At the r²SCAN+D4 level, Cu3OCl (space group No. 67) shows a rigidity modulus of 6 GPa and a modulus of elasticity of 17 GPa. At the r²SCAN+rVV10 level, Be7Al2P2S4Cl6 (space group No. 21) shows a rigidity modulus of 26 GPa and a modulus of elasticity of 62 GPa. At the r2SCAN level, ZrNbSi (space group No. 62) shows a rigidity modulus of 93 GPa and a modulus of elasticity of 233 GPa. According to r2SCAN, NdScGe (space group No. 139) has a rigidity modulus of 48 GPa and a modulus of elasticity of 118 GPa. According to PBEsol, Ti2ReN4 (space group P4/nmm) has a rigidity modulus of 142 GPa and a modulus of elasticity of 361 GPa. At the r2SCAN level, TiTa2Co2CuInSn2 (space group No. 44) shows a rigidity modulus of 81 GPa and a modulus of elasticity of 207 GPa. At the r2SCAN level, BeAl2O4 (space group Fd-3m) shows a rigidity modulus of 167 GPa and a modulus of elasticity of 402 GPa. Experimentally, BeAl2O4 (Pnma) has a Young's modulus of 446 GPa. Experimentally, BeAl2O4 (olivine, Pnma) has a shear modulus of 158.58 GPa (298 K, Hill average from single-crystal constants, ultrasonic pulse). At the r2SCAN level, Pt4CuAl (space group Cm) shows a rigidity modulus of 73 GPa and a modulus of elasticity of 198 GPa. At the PBEsol level, Zr3O (space group No. 150) shows a rigidity modulus of 62 GPa and a modulus of elasticity of 161 GPa. According to r2SCAN, KNbO3 (space group No. 13) has a rigidity modulus of 15 GPa and a modulus of elasticity of 41 GPa. According to r2SCAN, PbGaF7 (space group Imma) has a rigidity modulus of 18 GPa and a modulus of elasticity of 45 GPa. At the r2SCAN level, Cu3SbS4 (space group Pmn21) shows a rigidity modulus of 31 GPa and a modulus of elasticity of 83 GPa. At the r2SCAN level, Tc5Al4Ge6 (space group No. 79) shows a rigidity modulus of 131 GPa and a modulus of elasticity of 318 GPa. At the r2SCAN level, Pt2Hf8N7 (space group No. 160) shows a rigidity modulus of 112 GPa and a modulus of elasticity of 292 GPa. At the r²SCAN+U level, Ni23RuO24 (space group P-3m1) shows a rigidity modulus of 103 GPa and a modulus of elasticity of 267 GPa. At the r2SCAN level, Li2Mg30Zn8O39 (space group P-4m2) shows a rigidity modulus of 112 GPa and a modulus of elasticity of 272 GPa. According to r²SCAN+rVV10, KBa7Bi3Te3 (space group R3) has a rigidity modulus of 17 GPa and a modulus of elasticity of 42 GPa. At the r²SCAN+rVV10 level, Na17CaMg18RhBi17 (space group No. 99) shows a rigidity modulus of 16 GPa and a modulus of elasticity of 40 GPa. At the r²SCAN+U+rVV10 level, CsMoTcO7 (space group No. 31) shows a rigidity modulus of 14 GPa and a modulus of elasticity of 38 GPa. According to r2SCAN, FeNiIn (space group No. 216) has a rigidity modulus of 34 GPa and a modulus of elasticity of 93 GPa. According to r²SCAN+rVV10, Heusler Ru2TiSi has a rigidity modulus of 153 GPa and a modulus of elasticity of 387 GPa. According to r²SCAN+rVV10, PbBi15Mg8Te32 (space group No. 8) has a rigidity modulus of 18 GPa and a modulus of elasticity of 46 GPa. According to r2SCAN, Mn15Ge5C4 (space group No. 83) has a rigidity modulus of 59 GPa and a modulus of elasticity of 146 GPa. According to LDA, Sc7WN9 (space group R3) has a rigidity modulus of 154 GPa and a modulus of elasticity of 372 GPa. According to r²SCAN+rVV10, NaLaTe2 (space group R-3m) has a rigidity modulus of 18 GPa and a modulus of elasticity of 45 GPa. At the r2SCAN level, SrY3Sc4S8 (space group No. 10) shows a rigidity modulus of 51 GPa and a modulus of elasticity of 129 GPa. At the r²SCAN+rVV10 level, GaSiTe (space group No. 166) shows a rigidity modulus of 25 GPa and a modulus of elasticity of 60 GPa. According to r2SCAN, Y23Al8RhO48 (space group No. 1) has a rigidity modulus of 69 GPa and a modulus of elasticity of 177 GPa. At the r2SCAN level, Ca3V2O8 (space group No. 70) shows a rigidity modulus of 34 GPa and a modulus of elasticity of 91 GPa. According to r2SCAN, Ti4NiAg5 (space group No. 123) has a rigidity modulus of 46 GPa and a modulus of elasticity of 122 GPa. At the r2SCAN level, Sr6Ce2O9 (space group No. 63) shows a rigidity modulus of 33 GPa and a modulus of elasticity of 90 GPa. According to r²SCAN+rVV10, AlSbO3 (space group No. 148) has a rigidity modulus of 35 GPa and a modulus of elasticity of 86 GPa.